Computed values

According to r2SCAN, Al3B2As5 (Imm2) has an electron effective mass m* of 0.31 m0.
According to optB86b-vdW, Al4 C1 Cl6 O1 (R3m) has an electron effective mass m* of 1.56 m0.
According to MGGAC, C<sub>18</sub>H<sub>16</sub>Cl<sub>2</sub>N<sub>4</sub>O<sub>2</sub>Se<sub>2</sub> (P-1) (remark: doubtful) has an electron effective mass m* of 2.51 m0.
According to SCAN, As2 Cd1 La1 Li1 (P3m1) (+1.5% (0001) biaxial strain) has an electron effective mass m* of 0.20 m0.